Simulation summary

GGA-PBEsol gives a (100) film of FePt8 (about 8 Å thick ({110} on the underlying cubic axes), with Ag for the outermost Pt) a magnetic moment of 0.46 μB per atom.
r²SCAN gives monoclinic Ni3CuPt3Co (#5) a magnetic moment of 0.70 μB per atom.
PBEsol+SOC gives the orthorhombic PtU (001) surface (#63) (film 4.0 angstroms in thickness) a magnetic moment of 0.86 μB per atom.
GGA-PBEsol gives a (001) film of DySe (dysprosium monoselenide) (≈12 Å thick, Dy → Y substitution at the outermost Dy sites) a magnetic moment of 1.09 μB per atom.
optB86b-vdW gives the (101) surface of LaCo2As2 (I4/mmm) (3.7 Å film) a magnetic moment of 0.17 μB per atom.
r²SCAN predicts that the orthorhombic Co5TaTi6 (001) surface (#71) (film 18.9 angstroms in thickness) (remark: doubtful) has a magnetic moment of 0.19 μB per atom.
GGA-PBEsol gives the (101) surface of Mn2GeSe4 (I-42m) (15.2 Å film) (remark: not the ground state) a magnetic moment of 1.42 μB per atom.
optPBE-vdW predicts that the (001) surface of CoPt2 (Cmcm) (3.8 Å film) has a magnetic moment of 0.94 μB per atom.